PBEsol run on CdHgSe₃TeZn₂ (space group No. 6) finished: max. Γ phonon freq. (computed cell) = 198.4 cm-1, ΔH_mix relative to CdHgZn₂Te₄ (Pm) and CdHgZn₂Se₄ (Pm) = 20.98 meV atom⁻¹
HSE06 run on AcHO₂ (space group No. 4) finished: shortest interatomic contact = 0.965 angstrom
r2SCAN run on InLaPd (space group No. 157), neutral palladium vacancy (next to 6 In and 3 La), pure-element reservoirs, 27-atom supercell finished: E_f = 1.8 eV
r2SCAN+SOC run on YP5 (space group P21/m), Ca substituting for Y, 1 in 6 finished: ΔE_sub = 1.4 eV
PBEsol run on Hg₂S₃Se₃Zn₄ (space group No. 1), neutral zinc vacancy (site 1 of 4), pure-element reservoirs, 24-atom supercell (remark: doubtful) finished: E_f = 3.3 eV
N12 run on Ga₂La₅Ru₃ (space group No. 199), gallium-site lead, 1 of 8 replaced finished: calculated energy separation between the highest filled and lowest empty states = 0.000 eV
PBEsol run on NNbZr (space group No. 129), (100) face, 6.6 Å slab finished: work function Φ = 3.3 eV
LDA run on IrLaNi₂ (space group No. 160), (112̄0) face, 4.2 Å slab (remark: doubtful: it includes the strain energy of another functional's geometry) finished: specific surface energy = 1.9 J/m2
HISS run on MoBr₃ (molybdenum tribromide) (space group No. 59), bromine-site selenium (site 1 of 4), 1 of 24 replaced finished: calculated maximum bandgap in the neighbourhood of the Fermi energy = 2.055 eV, calculated energy separation between the highest filled and lowest empty states = 2.055 eV, total spin moment per cell = 1 Bohr magnetons, largest atomic spin magnetic moment = 2.276 Bohr magnetons
HISS run on Al₃RhSc₃Sn₂ (space group No. 189), (101̄0) face, 18.0 Å slab finished: calculated band gap = 0.0 eV
r2SCAN run on Ba₃Si₈Sr (space group No. 164) finished: cell volume per atom = 25 Å3/atom
r2SCAN run on CsH₃Na₂ (space group No. 71) finished: unit-cell parameter a = 4.210 angstrom, lattice constant b = 4.727 angstrom, lattice constant c = 11.80 angstrom
HSE06 run on Au₇Pt (space group No. 225), neutral platinum vacancy, Au-rich environment, 32 atoms per supercell (remark: doubtful: it includes the strain energy of another functional's geometry) finished: E_f = 0.9 eV
r2SCAN+D3(BJ) run on Cd₄MgS₃Se₂ (space group No. 1), neutral selenium vacancy (next to 3 Cd and 1 Mg), pure-element reservoirs, 30-atom supercell (remark: doubtful: it includes the strain energy of another functional's geometry) finished: E_f = 3.3 eV
PET-MAD-S 1.6 (machine-learned potential) run on Cd3Hg3S5Se (space group P1), In substituting for Hg (site 1 of 3), 1 in 9 finished: ΔE_sub = -1.3 eV
r2SCAN+rVV10 run on perovskite LaNiO₃ (space group No. 167), nickel-site silicon, 1 of 8 replaced finished: density of states N(E) averaged over approximately E_F ± 0.4 eV = 0.078 states/eV per atom, total spin moment per cell = 8 Bohr magnetons, largest atomic spin magnetic moment = 1.435 Bohr magnetons
r2SCAN+D3(BJ)+SOC run on PtZn7Ag (space group Fmm2) finished: calculated band gap = 0.0 eV
r2SCAN run on MgZn₂Zr (space group No. 123), (110) face, 4.4 Å slab finished: specific surface energy = 1.2 J/m2
AM05 run on Ni₅Pt₂Rh (space group No. 139) (remark: doubtful: it includes the strain energy of another functional's geometry) finished: E_f = 0.0 eV per atom
vdW-DF-cx run on Al₃Ga₂Mg₂ (space group No. 12), (100) face, 4.7 Å slab (remark: doubtful: it includes the strain energy of another functional's geometry) finished: specific surface energy = 1.0 J/m2
SevenNet-0 (machine-learned potential) run on TaNbO4F2 (space group Imm2) finished: ΔH_mix relative to TaO₂F (Imma) and NbO₂F (Imma) = -3.726 meV atom⁻¹
SevenNet-l3i5 (machine-learned potential) run on monoclinic lanthanum tantalate, oxygen-site silicon (site 4 of 4), 1 of 16 replaced finished: ΔE_sub = 6.9 eV
r2SCAN run on Sc2SeS (space group R3m), (11-20) surface, 10.9 Å film finished: work function Φ = 3.2 eV
r2SCAN run on CdHg₃S₄ (space group No. 221) (remark: doubtful) finished: extinction coefficient k at 589 nm = 0.414